{"compound": "Ta₂MoC₃", "space_group": "I4/mmm", "system": "-1% [100] uniaxial strain", "method": "PBE", "D(E) averaged from about 0.2 eV below to about 0.2 eV above EF [states/eV per atom]": 0.377, "total energy per atom referenced to zero strain [meV per atom]": 1.615, "σ_uniaxial (tensile > 0) [GPa]": -4.799}
{"compound": "Ca₂BiTaO₆", "space_group": "P4/mmm", "method": "vdW-DF2", "D(E) averaged from about 0.2 eV below to about 0.2 eV above EF [states/eV per atom]": 0.103}
{"compound": "WReSe4", "system": "sheet", "method": "PBEsol", "D(E) averaged from about 0.2 eV below to about 0.2 eV above EF [states/eV per atom]": 0.371}
{"compound": "ReSnS₂Te₂", "space_group": "P-6m2", "method": "PBE", "D(E) averaged from about 0.2 eV below to about 0.2 eV above EF [states/eV per atom]": 0.540, "largest atomic spin magnetic moment [μ_B]": 0.001}
{"compound": "TiSe₂", "space_group": "P-3m1", "system": "constrained to the HfSe₂ lattice", "method": "PBE+D3(BJ)", "remark": "doubtful", "D(E) averaged from about 0.2 eV below to about 0.2 eV above EF [states/eV per atom]": 0.264}
{"compound": "A15 V₃Al", "system": "ferromagnetic order", "method": "PBE", "D(E) averaged from about 0.2 eV below to about 0.2 eV above EF [states/eV per atom]": 1.790, "degree of spin polarisation around EF [%]": -0.48, "largest atomic spin magnetic moment [μ_B]": 0.211}
{"compound": "PtPdNi₂Si₄", "space_group": "Pm", "system": "-0.8% biaxial strain parallel to (001)", "method": "LDA", "D(E) averaged from about 0.2 eV below to about 0.2 eV above EF [states/eV per atom]": 0.255, "total energy per atom referenced to zero strain [meV per atom]": 1.605, "average in-plane stress (tensile positive) [GPa]": -2.519}
{"compound": "L12 TiPd₃", "method": "WC", "remark": "doubtful", "D(E) averaged from about 0.2 eV below to about 0.2 eV above EF [states/eV per atom]": 0.325}
{"compound": "Cu₂NiSn", "space_group": "Amm2", "system": "+2.4% [010] uniaxial strain", "method": "revTPSS", "D(E) averaged from about 0.2 eV below to about 0.2 eV above EF [states/eV per atom]": 0.444}
{"compound": "rutile RuO₂", "system": "+2.4% (001) biaxial strain, out-of-plane dimension fixed", "method": "PBEsol", "D(E) averaged from about 0.2 eV below to about 0.2 eV above EF [states/eV per atom]": 0.636, "average in-plane stress (tensile positive) [GPa]": 12.38}
{"compound": "Ni₈CO", "space_group": "P4/mmm", "system": "without spin polarization", "method": "PBEsol", "D(E) averaged from about 0.2 eV below to about 0.2 eV above EF [states/eV per atom]": 1.524, "energy with respect to the ferromagnetically initialized state [meV per Ni atom]": 7.53}
{"compound": "NiZnGa₄", "space_group": "C2/m", "system": "-2.25% (001) biaxial strain, out-of-plane dimension fixed", "method": "PBEsol", "D(E) averaged from about 0.2 eV below to about 0.2 eV above EF [states/eV per atom]": 0.303, "average in-plane stress (tensile positive) [GPa]": -5.214}